HISS+SOC predicts that Cs2AgAuS2 in P-6m2 (P-6m2 order with 50% unlike pairs) (remark: doubtful: it includes the strain energy of another functional's geometry) has a relative energy vs. the P6̄m2 ordering with 0% heteroatomic pairs of -1.458 meV/atom.